crystal  space group  system  functional  volume [Å³/atom]
W₂OF₈  No. 12  +3.6% (001) biaxial strain  rVV10  16.6
Ga₅AgS₈  No. 216  -  LDA  18.6